Computed values

PBEsol gives PbMg$_{3}$S$_{2}$Se$_{2}$ (No. 65) a hole effective mass (harmonic mean over directions) of 0.490 m0, a VRH shear modulus G of 37.33 GPa, a Hill-averaged Young's modulus of 94.32 GPa, a Poisson's ratio (Voigt–Reuss–Hill average) of 0.263 and a v$_{L}$ (polycrystal) of 4.855 km s⁻¹.
PBEsol gives PbCdSe$_{2}$ (No. 156) (remark: doubtful) a hole effective mass (harmonic mean over directions) of 0.596 m0.
PBEsol gives ScInGa$_{2}$O$_{6}$ (No. 164) a hole effective mass (harmonic mean over directions) of 2.215 m0.
PBEsol predicts that YLuSi$_{2}$O$_{7}$ (No. 5) (+0.8% [001] uniaxial strain) has a hole effective mass (harmonic mean over directions) of 2.691 m0, a strain energy of 0.275 meV atom⁻¹ and a uniaxial stress (tension positive) of 1.014 GPa.
PBE gives Ag2PbGeSe4 (I-4) (+2% uniaxial strain along [110]) (remark: doubtful) a hole effective mass (harmonic mean over directions) of 0.622 m0.
PBE predicts that In$_{2}$GaAlS$_{6}$ (No. 146) has a hole effective mass (harmonic mean over directions) of 0.671 m0.
LDA predicts that Mg$_{3}$Pb$_{3}$Zn$_{2}$S$_{8}$ (No. 12) has a hole effective mass (harmonic mean over directions) of 0.359 m0.
PBEsol+D3 gives In3GaSe3S (P3m1) (at 4 GPa) a hole effective mass (harmonic mean over directions) of 0.240 m0.
LAK gives LaYSc$_{2}$O$_{6}$ (No. 164) a hole effective mass (harmonic mean over directions) of 1.689 m0.
RPBE gives ordered In$_{1.5}$Ga$_{0.5}$O$_{3}$ (No. 146) ((0001)-plane biaxial strain: +0.75%) (remark: doubtful) a hole effective mass (harmonic mean over directions) of 1.792 m0.
PBE gives Ge$_{2}$COS (No. 9) ((001)-plane biaxial strain: -1.5%) a hole effective mass (harmonic mean over directions) of 1.688 m0, a strain energy of 3.204 meV atom⁻¹ and a mean in-plane stress σ$_{∥}$ (positive = tensile) of -1.805 GPa.
LDA gives ordered In$_{0.5}$Ga$_{0.5}$Se (No. 186) (remark: doubtful: the gap is so narrow that the bands may be inverted) a hole effective mass (harmonic mean over directions) of 0.086 m0.
r2SCAN gives Ti$_{2}$SiO$_{6}$ (No. 5) (remark: doubtful) a hole effective mass (harmonic mean over directions) of 2.268 m0.
LDA gives La$_{2}$Zr$_{2}$O$_{7}$ pyrochlore (-2.4% strain along the [001] axis, no transverse cell relaxation) a hole effective mass (harmonic mean over directions) of 0.803 m0.
PBEsol predicts that CsBrF (No. 139) ((001)-plane biaxial strain: +1.5%) (remark: doubtful) has a hole effective mass (harmonic mean over directions) of 2.950 m0.
PBEsol gives InGaAl2P4 (Cm) (-4.5% biaxial strain in the (001) plane, other dimensions held) a hole effective mass (harmonic mean over directions) of 0.303 m0, a strain energy of 57.16 meV atom⁻¹ and a mean in-plane stress σ$_{∥}$ (positive = tensile) of -10.28 GPa.
PW91 gives SrLu2SnO6 (R32) (remark: doubtful) a hole effective mass (harmonic mean over directions) of 0.767 m0.
LAK predicts that BaZnPF (No. 129) has a hole effective mass (harmonic mean over directions) of 0.568 m0.
r2SCAN predicts that PbZrO$_{3}$ (No. 38) (-2.4% strain along the [100] axis, no transverse cell relaxation) has a hole effective mass (harmonic mean over directions) of 0.578 m0.
WC predicts that Sc$_{2}$GaAlO$_{6}$ (No. 8) (remark: doubtful) has a hole effective mass (harmonic mean over directions) of 2.431 m0.
optB86b-vdW gives ordered Sc$_{0.8}$Ga$_{0.2}$N (No. 166) a hole effective mass (harmonic mean over directions) of 0.638 m0.
rVV10+U predicts that MgCd$_{2}$Zn$_{2}$S$_{5}$ (No. 160) has a hole effective mass (harmonic mean over directions) of 0.454 m0.
LDA predicts that K2PbGeO4 (C2) (remark: doubtful) has a hole effective mass (harmonic mean over directions) of 2.328 m0.
vdW-DF-cx predicts that Pb$_{2}$BiTaO$_{6}$ (No. 148) has a hole effective mass (harmonic mean over directions) of 1.596 m0.